{"compound": "beta-trisilicon tetranitride", "system": "C substitutional on Si (CSi), charge state -2, off-center C, free-carrier scattering neglected, defect concentration 1×10²⁰ cm⁻³, directionally averaged", "method": "PBEsol (partly with r²SCAN force constants) + T-matrix and Boltzmann transport", "remark": "the same calculation in r2SCAN missed its lab check on dopants that give free carriers; the defect's scattering is probably a little low; this method makes the pure crystal's conductivity far too high", "added thermal resistivity at 300 K [m K/kW]": 4.8}